Simulation summary

formula & case & theory & remark & segregation energy relative to the middle of the film (negative if favorable) [eV per N] \\
\hline
a free-standing (101) film of 6 cation layers cut from tetragonal (P42/nmc) Hf0.5Zr0.5O2 & indexed on a 3.6 × 3.6 × 5.2 Å cell, Hf and Zr in alternate planes, with 2 H2O taken up on each face, doped with 2 N for O and 1 O vacancy per 45 Å² cell, dopants in the outermost cation layer at the face with the higher vacuum level before doping & PBEsol on r2SCAN+rVV10 geometries & the same calculation in r2SCAN+rVV10 missed its lab check & -1.190 \\